Computed values

When the band of the symmetric C-H stretch of CH3 bonded to O (3 modes per cell) at the reacting site before the step O-Hf(OMe)3* + H2S → O-Hf(OMe)2(SH)* + MeOH (earlier: Hf(OMe)4 monomer binds at O-H and loses OMe as MeOH) on (101)-oriented alpha-cristobalite SiO2 with 4.9 Q3 Si-OH surface sites per nm² (1.6 nm² cell) is calculated with r²SCAN+rVV10 (remark: not checked against measurements), the per-cell infrared absorption intensity for light polarized normal to the surface is 88 km/mol.